| Crystal | Symmetry | Case | Functional | Remark | Surface energy γ [J/m^2] |
|---|---|---|---|---|---|
| Pd3Se2 | R32 | (0001)-oriented surface, 5.2 Å film | r2SCAN | doubtful: it includes the strain energy of another functional's geometry | 1.0 |
| Ca2Pd2In3 | C2/m | (100) surface, 9.5 Å film | PBEsol | - | 0.9 |
| Pb5CdS6 | P-3m1 | (10-10)-oriented surface, 10.7 Å film | r²SCAN+rVV10+SOC | doubtful: it includes the strain energy of another functional's geometry | 0.5 |
| Sc2SeS | R3m | (11-20)-oriented surface, 7.3 Å film | PET-OMat-S (machine-learned potential) | - | 1.0 |
| Mg2SeTe | P4/mmm | (110)-oriented surface, 17.1 Å film | HSEsol | doubtful: it includes the strain energy of another functional's geometry | 0.3 |
| MgIn2As2 | P63/mmc | (11-20)-oriented surface, 8.1 Å film | HSE12s | doubtful: it includes the strain energy of another functional's geometry | 0.6 |
| Pb2STe | C2/m | (001)-oriented surface, 21.5 Å film | PBEsol | - | 0.4 |
| MnFe3PtNi3 | P4mm | (110)-oriented surface, 5.5 Å film | SevenNet-0 (machine-learned potential) | - | 1.7 |
| AgCu4Zn5 | P4/mmm | (101)-oriented surface, 11.2 Å film | vdW-DF3-opt1 | doubtful: it includes the strain energy of another functional's geometry | 1.5 |
| AgSbS2 | P2/c | (001) surface, 5.4 Å film | PBEsol | - | 0.2 |
| Ti2MoAu | Fm-3m | (110)-oriented surface, 4.5 Å film | HISS | doubtful: it includes the strain energy of another functional's geometry | 2.2 |
| Heusler NbCo2Al | - | (110)-oriented surface, 8.3 Å film | PET-OMat-S (machine-learned potential) | - | 2.0 |
| RhNiSi4 | R-3m | (11-20) surface, 3.9 Å film | PET-OMat-S (machine-learned potential) | - | 1.2 |
| HgC4N2H4Br2 | C2/m | (100)-oriented surface, 6.0 Å film | SevenNet-0 (machine-learned potential) | - | 0.0 |
| RhNi4Cu4 | I4/mmm | (110) surface, 10.7 Å film | PET-OMat-S (machine-learned potential) | - | 1.9 |
| Hg2ZnTe3 | I-4m2 | (100) surface, 11.2 Å film | HSE06 | - | 0.2 |